Calculations on a surface Ga atom (bonded to 3 O, and to F of the adsorbate; 0.1 Å above the adsorbate-free surface's top heavy atom) beside reacted WF6 (split into F5W (on Ga and O) and F (on Ga)) on clean β-Ga₂O₃(010) surface (adsorbed at a surface density of 0.73 × 10¹⁴ per cm²) with PBEsol ΔSCF on r2SCAN+rVV10 geometries (remark: its lab check passed, but had no case like this; the surface is metastable, as it has a lower form; other products may be lower) yield a ΔEB(Ga 2p3/2) relative to the substrate line of -0.57 eV.